| crystal | space group | case | functional | remark | Eb (positive if bound) [eV] |
|---|---|---|---|---|---|
| ruthenium | #194 | interstitial O paired with Mg substituting for Ru, supercell of 96 sites, pair distance 3.91 Å, 1 shared host neighbour, O with 4 neighbouring Ru | PBEsol on rescaled r2SCAN geometries | not checked against measurements; may not be converged with the k-mesh | 0.026 |